Computed values

When Fe2Co2Pd (I4mm) (ε_biax = +2.25% in the (100) plane, all other strains zero) is calculated with LDA, the net magnetic moment is 1.76 μB/atom.
When AgNdO2 (I4_1/amd) is calculated with PBE+D3(BJ)+U, the net magnetic moment is 0.74 μB/atom.
When Ba2TiMnO6 (P4/mmm) (cell parameters taken from Ba2ZrMnO6) is calculated with AM05, the net magnetic moment is 0.30 μB/atom.
We ran r2SCAN on SrNi2HfO6 (R-3c) and found that its net magnetic moment is 0.20 μB/atom.
When Mg3NiAs2O9 (C2/m) is calculated with r2SCAN, the net magnetic moment is 0.00 μB/atom.
Measurements on EuRu4P12 (Im-3) find a saturation moment per atom of 0.35 μB (filled skutterudite, single crystal, 2 K, near saturation at 0.3 T). When skutterudite EuRu4P12 is calculated with PBE+U, the net magnetic moment is 0.41 μB/atom.
We ran PBEsol on Mn2NiO3 (P-3m1) (-0.8% axial strain in the [0001] direction) (remark: doubtful: the cells may differ in a second way, such as a distortion that only some of them made, so their differences needn't come from the stated change) and found that its net magnetic moment is 1.32 μB/atom.
When Fe4Co2PtNi (C2/m) is calculated with PBE, the net magnetic moment is 1.85 μB/atom.
When calcite-type nickel carbonate is calculated with LAK, the net magnetic moment is 0.00 μB/atom.
We ran PBE+U on Mg3Cr4O6F6 (I-43m) and found that its net magnetic moment is 0.63 μB/atom.
In the lab, CoPd (phase not stated) shows a saturation moment per atom of 1.16 μB. When L10 CoPd is calculated with r2SCAN, the net magnetic moment is 1.19 μB/atom.
We ran PBEsol on Ca2Mn2N (P4/mmm) (+1% equibiaxial strain in (001)) and found that its net magnetic moment is 0.00 μB/atom.
When CoPdCu (P-3m1) (+1.5% biaxial strain in the (0001) plane) is calculated with PBE, the net magnetic moment is 0.64 μB/atom.
When CaLaFeTiO6 (F-43m) is calculated with SCAN (remark: doubtful: the run may have ended in a false, metastable or unconverged electronic or spin state), the net magnetic moment is 0.23 μB/atom.
When CuCo7 (P4/mmm) is calculated with PBE, the net magnetic moment is 1.43 μB/atom.
When InVS2Se2 (P3m1) (cell parameters taken from BiVS2Se2) is calculated with LDA, the net magnetic moment is 0.12 μB/atom.
When unstrained EuO (cubic, Fm-3m) is measured, the saturation moment per atom is 3.5 μB. When EuO (Fm-3m) (-1% uniaxial strain along [111]) is calculated with PBE, the net magnetic moment is 3.47 μB/atom.
When beta-chromium phosphate (+3% equibiaxial strain in (001)) is calculated with PBE0 (remark: not the ground state), the net magnetic moment is 0.50 μB/atom.
When WReS2Se2 (P-6m2) is calculated with PBEsol, the net magnetic moment is 0.00 μB/atom.
We ran RPBE on barium iron tantalate (P4/mmm) and found that its net magnetic moment is 0.43 μB/atom.
When La2CoO4 (I4/mmm) is calculated with LAK, the net magnetic moment is 0.37 μB/atom.
We ran PBEsol on PdCoNi (P-6m2) and found that its net magnetic moment is 0.99 μB/atom.
We ran PBEsol on a 2D form of Mg2FeO6 (remark: doubtful: the run may have ended in a false, metastable or unconverged electronic or spin state) and found that its net magnetic moment is 0.28 μB/atom.
When CeLi2P2 (P4/nmm) is calculated with PBEsol, the net magnetic moment is 0.18 μB/atom.